Calculated properties

Calculations on a Ga dopant on an Al site adjacent to a N dopant on an O site in alpha-aluminum oxide in R-3c, rhombohedral (charge +3, C1 symmetry, local vibrational mode: the only one) with r2SCAN (remark: its lab check passed, but had no case like this; may lie within the host's longitudinal optical band) yield a harmonic frequency of 890 cm⁻¹.
With r2SCAN, we obtain for a Li dopant on a Mg site adjacent to a N dopant on an O site in magnesia (charge +3, Cs symmetry, local vibrational mode: the 2nd highest of 3, an asymmetric O-N-O stretch) (remark: its lab check passed, but had no case like this) a harmonic frequency of 869 cm⁻¹, a harmonic vibrational frequency with the defect's ¹⁴N replaced by ¹⁵N of 854 cm⁻¹ and a vibrational frequency in the harmonic approximation with lithium-6 rather than lithium-7 in the defect centre of 871 cm⁻¹.
With HSE06, we obtain for N on S's site next to Ti on Mo's site in 2H-MoS2 in P63/mmc (2H polytype, at the measured lattice, charge -1, Cs symmetry, local vibrational mode: the highest of 5) a harmonic frequency of 635 cm⁻¹.
With PBEsol at r²SCAN's lattice, we obtain for a C dopant on an O site adjacent to a F dopant on an O site in bixbyite indium(III) oxide in Ia-3, cubic (charge +1, C1 symmetry, local vibrational mode: the highest of 3, mainly a stretch of In-C) (remark: its lab check passed, but had no case like this) a harmonic frequency of 743 cm⁻¹.
Calculations on a Si dopant on a Hf site adjacent to a Hf vacancy in monoclinic hafnia (charge -3, C1 symmetry, local vibrational mode: the 2nd highest of 3, mainly a stretch of O-Si) with HSE06 at r²SCAN's lattice (remark: its lab check passed, but had no case like this) yield a harmonic frequency of 1028 cm⁻¹.
With r²SCAN+rVV10, we obtain for the band of the Hf-O stretch of OH bonded to Hf (mixed with the bend of OH bonded to Hf; the 2nd highest in wavenumber of 3 such; one mode per cell) at the reacting site before the step Hf-O-H* + InMe3 → Hf-O-InMe2* + CH4 (earlier: HfCl4 binds at O-H and loses Cl as HCl, then H2O replaces the grafted group's Cl with OH, releasing HCl (three times)) on α-cristobalite SiO2(101) with a single-silanol density of 4.9 nm⁻² (cell covering 1.6 square nanometres) (remark: such values missed their lab check in r2SCAN+rVV10; less sure, as it couples to atoms that were held) a harmonic vibrational frequency of 616 cm⁻¹.
With rev-vdW-DF2, we obtain for the band of the Mo-C stretch of C bonded to three Mo and O (one mode per cell) at the reacting site after the step Ru(dmbd)(CO)3 → Ru(dmbd)(CO)2* + CO* (dmbd = 2,3-dimethylbutadiene) on Mo(110) with no preadsorbed species (cell covering 1.1 square nanometres) (remark: such values missed their lab check in r2SCAN+rVV10; the product may have lower forms) a harmonic vibrational frequency of 400 cm⁻¹.
With PBEsol at r²SCAN's lattice, we obtain for an As dopant on a Si site adjacent to a C self-interstitial in 4H-silicon carbide in P63mc, hexagonal (4H polytype, charge 0, Cs symmetry, local vibrational mode: the highest of 2, mainly a stretch of C-C) a harmonic frequency of 1422 cm⁻¹.
With r2SCAN, we obtain for a Be dopant on a B site adjacent to a H interstitial in cubic boron arsenide (charge 0, Cs symmetry, local vibrational mode: the 5th highest of 5, in a phonon gap) (remark: its lab check passed, but had no case like this) a harmonic frequency of 361 cm⁻¹ and a harmonic wavenumber with deuterium substituted for the hydrogen atom of the defect of 354 cm⁻¹.
Calculations on a gain peak (mostly the antisymmetric deformation of CH3 bonded to N; the highest in wavenumber of 3 such) in the infrared difference spectrum (after less before, reacting groups only, field normal to the surface, 20 cm-1 line width) of the step Hf(NMe2)4 → Hf(NMe2)3* + NMe2* on Ru(0001) + 1/4 ML O (hcp hollows, 2×2) (cell covering 1.0 square nanometres) with r²SCAN+rVV10 (remark: such values missed their lab check in r2SCAN+rVV10; the product may have lower forms) yield a harmonic vibrational frequency of 1493 cm⁻¹.
Calculations on a gain peak (mostly the antisymmetric C-H stretch of CH3 bonded to Si) in the infrared difference spectrum (after less before, reacting groups only, field normal to the surface, 20 cm-1 line width) of the step SiMe3(NMe2) → SiMe3* + NMe2* on Cu(111) with no preadsorbed species (cell covering 0.9 square nanometres) with r²SCAN+rVV10 (remark: such values missed their lab check in r2SCAN+rVV10; the product may have lower forms) yield a harmonic vibrational frequency of 3063 cm⁻¹.
With rev-vdW-DF2, we obtain for the band of the symmetric Mo-O stretch of O bonded to Mo and Zn (one mode per cell) at the reacting site after the step O-H* + MoO2Cl2 → O-MoO2Cl* + HCl on hydroxylated wurtzite ZnO(0001), with 5.6 bridging OH per nm² (1.1 nm² cell) (remark: such values missed their lab check in r2SCAN+rVV10; the slab has an unscreened polarization field; the product may have lower forms) a harmonic vibrational frequency of 819 cm⁻¹.
With PBEsol at r²SCAN's lattice, we obtain for P on Ga's site in zinc-blende GaP in F-43m (charge +1, Td symmetry, local vibrational mode: the 2nd highest of 2, 3-fold degenerate, in a phonon gap) (remark: its lab check passed, but had no case like this; the cell may be too small) a harmonic mode frequency ω (64-site supercell, Brillouin zone sampled at one point) of 273 cm⁻¹.
With HSE06 at r²SCAN's lattice, we obtain for a Hf dopant on a Ge site adjacent to a H interstitial in quartz-type germania (charge +1, C1 symmetry, local vibrational mode: the highest of 3, mainly a stretch of O-H) (remark: rough, as the stretch pulls hard on its neighbours) a harmonic frequency of 2970 cm⁻¹.
Calculations on the band of the wag of NH2 bonded to Si (the higher in wavenumber of 2 such; one mode per cell) at the reacting site after the step N-H* + MoO2Cl2 → N-MoO2Cl* + HCl on Si(100)-(2×1), with one NH2 and one H on each dimer, and every NH2 on the same side of the row (1.2 nm² cell) with r²SCAN+rVV10 (remark: the product may have lower forms) yield a harmonic vibrational frequency of 623 cm⁻¹ and an ω_harm (D in place of H) of 496 cm⁻¹.
Calculations on the band of the symmetric Rh-O stretch of O bonded to C and three Rh (mixed with the skeletal bend at Rh bonded to O and 9 Rh; one mode per cell) at the reacting site before the step OMe* + H* → MeOH (earlier: MeOH dissociates at a bond to H) on Rh(111) with no preadsorbed species (cell covering 1.0 square nanometres) with PBEsol (remark: such values missed their lab check in r2SCAN+rVV10) yield a harmonic vibrational frequency of 321 cm⁻¹.
Calculations on a C dopant on an O site adjacent to a Si dopant on a Ga site in β-gallium(III) oxide (charge -1, at a 4-fold site of O and a 4-fold site of Ga, Cs symmetry, local vibrational mode: the 2nd highest of 2) with RPBE at r²SCAN's lattice (remark: its lab check passed, but had no case like this; may lie within the host's longitudinal optical band) yield a harmonic frequency of 803 cm⁻¹.
With PBEsol, we obtain for the band of the N-C stretch of CH2 bonded to C and N (mixed with the N-C stretch of CH3 bonded to N; the highest in wavenumber of 4 such; one mode per cell) at the reacting site after the step Hf(NEtMe)4 → Hf(NEtMe)3* + NEtMe* on clean (0001) surface of the β polymorph of Si3N4 (cell covering 1.5 square nanometres) (remark: such values missed their lab check in r2SCAN+rVV10; the product may have lower forms) a harmonic vibrational frequency of 1193 cm⁻¹.
With r²SCAN+rVV10, we obtain for the band of the skeletal bend at Ge bonded to three Ge and N (one mode per cell) at the reacting site after the step Hf(NEtMe)4 → Hf(NEtMe)3* + NEtMe* on bare p(2x2) Ge(100) slab with buckled Ge–Ge dimers (cell covering 1.3 square nanometres) (remark: the product may have lower forms) a harmonic vibrational frequency of 320 cm⁻¹ and an ω_harm (D in place of H) of 288 cm⁻¹.
With rev-vdW-DF2, we obtain for the band of the O-H stretch of OH bonded to two Zn (one mode per cell) at the reacting site after the step O-H* + O-AlMe2* → (O)2AlMe* + CH4 (earlier: AlMe3 monomer binds at O-H and loses Me as CH4) on amorphous InGaZnO4 with 6.9 OH per nm² (1.2 nm² cell) (remark: such values missed their lab check in r2SCAN+rVV10; one small patch, and a learned potential made the glass; the product may have lower forms) a harmonic vibrational frequency of 3448 cm⁻¹.
Calculations on Ti on Zr's site next to interstitial O in monoclinic ZrO2 in P21/c (charge +1, C1 symmetry, local vibrational mode: the only one, mainly a stretch of O-O) with PBEsol at r²SCAN's lattice (remark: its lab check passed, but had no case like this) yield a harmonic frequency of 979 cm⁻¹.
With rev-vdW-DF2, we obtain for the band of the bend of CH bonded to two C, Ir and Pt (mixed with the rock of CH2 bonded to C and Ir; the 4th highest in wavenumber of 4 such; 2 modes per cell) at the reacting site after the step Pt(MeCp)Me3 → C9H15Pt* + H* (Pt(MeCp)Me3 dissociates at a C-H bond of the ring's methyl) on Ir(111), with a quarter layer of O in fcc hollows (2×2) (cell covering 1.0 square nanometres) (remark: such values missed their lab check in r2SCAN+rVV10; the product may have lower forms) a mean harmonic wavenumber weighted by IR intensity of 762 cm⁻¹.
Calculations on a Be dopant on an In site adjacent to antisite P on the In sublattice in indium(III) phosphide (charge 0, Cs symmetry, local vibrational mode: the 10th highest of 13 found about its light atoms, in a phonon gap) with r2SCAN (remark: its lab check passed, but had no case like this; further local modes may be missing) yield a harmonic frequency of 241 cm⁻¹.
With r²SCAN+rVV10, we obtain for the band of the bend of CH bonded to two C and Ru (the 2nd highest in wavenumber of 6 such; one mode per cell) at the reacting site after the step RuCp2 → Ru(C5H5)* + C5H5* on Ta(110) with no preadsorbed species (cell covering 1.2 square nanometres) (remark: such values missed their lab check in r2SCAN+rVV10; the product may have lower forms) a harmonic vibrational frequency of 1277 cm⁻¹ and an ω_harm (D in place of H) of 1001 cm⁻¹.